Simulation summary

| crystal | space group | theory | long-time d-shell moment in the paramagnet (maximum over sites) [Bohr magnetons] | largest equal-time local magnetic moment of any d shell [Bohr magnetons] | quasiparticle mass enhancement |
|---|---|---|---|---|---|
| CrCo₅ | No. 38 | PBEsol+DMFT | 0.439 | 2.046 | 1.676 |
| Cu5O8 | F-43m | PBEsol+DMFT | 0.374 | 1.013 | 1.641 |